Computed values

Task: estimate the GFN1-xTB (tight binding) result for AlB3P4 (space group Imm2) (remark: doubtful: it relaxed to a cell whose proportions differ from the given one's by over 8%; without LO-TO splitting).
Answer: highest zone-center phonon 970 cm-1